Computed values

| Crystal | Space group | System | Theory | Enthalpy of formation [eV per atom] | measured |
|---|---|---|---|---|---|
| tetragonal barium copper aluminum sulfide Ba2CuAlS4 | I-4, #82 | - | HSE06 | -1.58 | - |
| rhombohedral Sr3BiO3Br3 | R3m, #160 | - | HSEsol | -2.34 | - |
| hexagonal lithium barium arsenide LiBaAs | P63/mmc, #194 | - | r2SCAN+rVV10 | -1.19 | - |
| RbAuS3 | C2/c | - | r2SCAN+rVV10 | -0.53 | - |
| monoclinic rubidium silver platinum iodide Rb2AgPtI6 | P21/c, #14 | treated as non-magnetic | r2SCAN+rVV10 | -0.79 | - |
| tetragonal manganese zinc nitride Mn2Zn2N | I4/mmm, #139 | - | PBE | -0.07 | - |
| orthorhombic sodium cadmium oxide Na2CdO2 | Pna21, #33 | - | r2SCAN | -1.33 | - |
| monoclinic Lu2Hf2O7 (lutetium hafnate) | Cm, #8 | - | PBE | -3.44 | - |
| trigonal TlBiTe2 (thallium bismuth ditelluride) | P-3m1, #164 | - | r2SCAN+rVV10 | -0.34 | - |
| monoclinic Cs-Sr-Pb-Sn compound Cs2SrPbSn3 | P21/m, #11 | - | r2SCAN | -0.48 | - |
| rhombohedral MnTi(BO3)2 | R-3, #148 | - | r2SCAN+U | -2.76 | - |
| trigonal Sn8Si17O32S18 | P-3m1, #164 | - | r2SCAN+rVV10 | -2.10 | - |
| monoclinic beryllium manganese oxide Be2MnO3 | Cc, #9 | - | r2SCAN | -2.52 | - |
| orthorhombic scandium platinum silicide Sc2PtSi | Amm2, #38 | - | r2SCAN | -1.09 | - |
| orthorhombic NdAlO2S | Pmmn, #59 | - | PBE | -2.60 | - |
| tetragonal Sc-In-Sn compound ScIn2Sn | P4/mmm, #123 | treated as non-magnetic | r2SCAN | -0.34 | - |
| LiMg2AlF8 | Cmm2 | - | r2SCAN | -3.74 | - |
| tetragonal UNS | P4/nmm, #129 | - | r2SCAN+rVV10 | -1.76 | - |
| rhombohedral PdF3 (palladium(II) hexafluoropalladate(IV)) | R-3, #148 | - | r2SCAN | -1.48 | formation enthalpy = -967.4 kJ/mol for Pd2F6 (298.15 K, fluorine bomb calorimetry) |
| Mn2IrPt | P4/mmm | - | r2SCAN | -0.59 | - |
| tetragonal iron nickel hydride FeNiH | P4/mmm, #123 | - | r2SCAN | 0.01 | - |
| tetragonal ordered Hf0.5Zr0.5O2 | I-4m2, #119 | - | r2SCAN | -3.73 | - |
| CsCaYCl6 | P312 | - | PBE | -2.37 | - |
| rhombohedral neodymium silver selenide NdAgSe2 | R-3m, #166 | - | r2SCAN+rVV10 | -1.37 | - |